Computed values

As replacing In near the interface of HfO<sub>2</sub> on In-terminated InAs(001) (0.9 Å deep in InAs from its bottom cation-terminated (001) interface with HfO<sub>2</sub> (interface 2), site with 2 As and 2 O nearest neighbors) was studied in hybrid DFT (HSE06) (remark: one site in one model; one charge is only metastable; this method missed its lab check; includes rebonding), where its mass-weighted displacement ΔQ between the charge states (+2/0) equals 15.7 amu^½ Å. V<sub>O</sub> in zircon (ZrSiO<sub>4</sub>) (spin state with total moment 0 μB for defect charge 0 and 1 μB for defect charge -1) was studied in DFT (r2SCAN), where its mass-weighted displacement ΔQ between the charge states (0/-1) equals 1.60 amu^½ Å and its largest displacement of an atom between the charge states (0/-1) equals 0.13 Å. Ba on Hf's site next to a vacancy of O in monoclinic HfO2 (space group P21/c) (on the O site with 3 Hf neighbours at a mean 2.08 Å, net spin 0 μB at charge +2 and 1 μB at charge +1) was studied in DD-r2SCAN (remark: one charge is never the lowest (negative U)), where its mass-weighted displacement ΔQ between the charge states (+2/+1) equals 5.37 amu^½ Å and its largest displacement of an atom between the charge states (+2/+1) equals 0.81 Å. Within hybrid DFT (HSE06), Sr on Hf's site in HfZrO4 (space group Pc) (net spin 1 μB at charge +1 and 0 μB at charge 0) (remark: the same atoms are lower as another defect) is found to have a mass-weighted displacement ΔQ between the charge states (+1/0) of 2.83 amu^½ Å and a largest displacement of an atom between the charge states (+1/0) of 0.26 Å. Within DFT (r2SCAN), Sb<sub>Hf</sub> in hafnon (hafnium silicate) (spin state with total moment 0 μB for defect charge +1 and 1 μB for defect charge 0) (remark: one charge is never the lowest (negative U)) is found to have a mass-weighted displacement ΔQ between the charge states (+1/0) of 1.73 amu^½ Å and a largest displacement of an atom between the charge states (+1/0) of 0.11 Å. Within HISS, the Mg<sub>Si</sub>–B<sub>C</sub> center in 4H-silicon carbide (on the hexagonal site of Si and the quasi-cubic site of C, magnetic moment 2 μB at charge +1 and 1 μB at charge 0, metastable configuration at charge +1) (remark: one charge is never the lowest (negative U)) is found to have a mass-weighted displacement ΔQ between the charge states (+1/0) of 0.88 amu^½ Å and a largest displacement of an atom between the charge states (+1/0) of 0.07 Å. Within DD-r2SCAN, As<sub>Se</sub> in zinc-blende ZnSe (space group #216) (spin state with total moment 1 μB for defect charge 0 and 0 μB for defect charge -1) is found to have a mass-weighted displacement ΔQ between the charge states (0/-1) of 2.90 amu^½ Å and a largest displacement of an atom between the charge states (0/-1) of 0.19 Å. F on N's site next to Sc on Ga's site in wurtzite GaN (space group P63mc) (net spin 0 μB at charge +2 and 1 μB at charge +1) was studied in DFT (r2SCAN) (remark: one charge is never the lowest (negative U)), where its mass-weighted displacement ΔQ between the charge states (+2/+1) equals 3.99 amu^½ Å and its largest displacement of an atom between the charge states (+2/+1) equals 0.72 Å. hydrogen interstitial near the heterointerface of an amorphous Al<sub>2</sub>O<sub>3</sub> film on amorphous Si<sub>3</sub>N<sub>4</sub> (host a-Si<sub>3</sub>N<sub>4</sub>, depth from interface 2: 2.3 Å, bonded neighbors: 1 N at q = +1, 1 Al and 1 Si at q = -1) was studied in hybrid DFT (HSE06) (remark: one site in one model; a metastable level; the H stays a proton, with its electrons on the stack's own atoms; its depth differs with its charge; this method missed its lab check; includes rebonding), where its mass-weighted displacement ΔQ between the charge states (0/-1) equals 11.7 amu^½ Å. Sc<sub>Ce</sub> in cubic ceria (spin state with total moment 1 μB for defect charge 0 and 0 μB for defect charge -1) was studied in hybrid DFT (HSE06), where its mass-weighted displacement ΔQ between the charge states (0/-1) equals 3.46 amu^½ Å and its largest displacement of an atom between the charge states (0/-1) equals 0.26 Å. Ti on La's site in hexagonal La2O3 (space group P-3m1) (net spin 1 μB at charge 0 and 0 μB at charge -1, in a metastable form at charge -1) was studied in DFT (r2SCAN), where its mass-weighted displacement ΔQ between the charge states (0/-1) equals 2.53 amu^½ Å and its largest displacement of an atom between the charge states (0/-1) equals 0.14 Å. The v<sub>C</sub>–S<sub>C</sub> center in diamond (carbon) (spin state with total moment 0 μB for defect charge 0 and 1 μB for defect charge -1) was studied in HISS, where its mass-weighted displacement ΔQ between the charge states (0/-1) equals 0.47 amu^½ Å and its largest displacement of an atom between the charge states (0/-1) equals 0.05 Å. Within DFT (r2SCAN), Te<sub>O</sub> in bixbyite indium oxide (space group #206) (total spin moment of 0 μB in the +6 charge state and 1 μB in the +5 charge state, with a metastable structure in the +6 charge state) (remark: it has rearranged away from the named sites; a lower state was found; one charge is never the lowest (negative U); an unsure charge correction) is found to have a mass-weighted displacement ΔQ between the charge states (+6/+5) of 7.09 amu^½ Å and a largest displacement of an atom between the charge states (+6/+5) of 0.60 Å. Within DFT (r2SCAN), the Hf<sub>Si</sub>–C<sub>Si</sub> center in β-silicon nitride (spin state with total moment 0 μB for defect charge 0 and 1 μB for defect charge -1) is found to have a mass-weighted displacement ΔQ between the charge states (0/-1) of 1.68 amu^½ Å and a largest displacement of an atom between the charge states (0/-1) of 0.15 Å. Within hybrid DFT (HSE06), oxygen interstitial near the heterointerface of an amorphous Al<sub>2</sub>O<sub>3</sub> film on amorphous InGaZn<sub>4</sub>O<sub>7</sub> (d = 5.7 Å from interface 1 into a-InGaZn<sub>4</sub>O<sub>7</sub>, first shell: 1 Ga / 2 Zn (charge +1), 3 Ga (charge -2)) (remark: one site in one model; the glass itself may hold the carrier; includes a wider rearrangement of the stack; the defect moves or rebonds away from this site; not converged with the cell's size; its depth differs with its charge; this method missed its lab check; includes rebonding) is found to have a mass-weighted displacement ΔQ between the charge states (0/-2) of 29.2 amu^½ Å. The H<sub>i</sub>–v<sub>Ga</sub> center in cubic gallium arsenide (spin state with total moment 1 μB for defect charge -1 and 0 μB for defect charge -2) was studied in DFT (r2SCAN), where its mass-weighted displacement ΔQ between the charge states (-1/-2) equals 1.94 amu^½ Å and its largest displacement of an atom between the charge states (-1/-2) equals 0.08 Å.